Simulation summary

formula; symmetry; system; functional; result; experiment
monoclinic lanthanum iridium oxide (LaIrO4); P21/c; (001)-oriented surface, film 3.7 angstroms in thickness; HSE; calculated smallest direct gap 2.182 eV; -
orthorhombic Ta2Pd intermetallic; Fmmm; (110)-oriented surface, film 13.8 angstroms in thickness; HSE12; workfunction 4.25 eV; -
Hf2Si; I4/mcm; -; PET-OMat-S (machine-learned potential); enthalpy of formation -0.74 eV atom⁻¹; formation enthalpy = -190 kJ/mol (298 K)
cubic BC4CuN4; P-43m; Hf(Cu), site fraction 1/4; SCAN+rVV10; "total spin magnetic moment of the cell 1 Bohr magnetons; maximum local spin moment 0.404 Bohr magnetons"; -